Simulation summary

Q: What does r²SCAN give for an In atom (bonded to 4 O; 3.42 Å from the defect) at interstitial H (charge -1; as H on metal; nearest metals Ga at 1.6 Å, Zn at 2.0 Å, Ga at 2.7 Å, Ga at 2.8 Å and Zn at 3.0 Å) in non-crystalline InGaZnO₄ formed by cooling at 3 kelvin per picosecond (remark: such values missed their lab check, which had only other elements; a learned potential made the glass; usually not the lowest form at this charge)?
A: The ¹¹⁵In nuclear quadrupole coupling constant (C_Q) is -262 MHz and the EFG asymmetry parameter η is 0.84.

Q: What does rev-vdW-DF2 on r2SCAN+rVV10 geometries give for one CO molecule in densified vitreous SiO₂ (remark: not checked against measurements; the glass is a bond-switching model)?
A: The permeation energy barrier ΔE_perm (top of the easiest pathway through the glass, with the free gas as zero), median value for 5 cells is 1.98 eV and the median diffusion barrier over 5 cells (highest point on the lowest-barrier path through the glass, relative to the lowest-energy site) is 2.00 eV.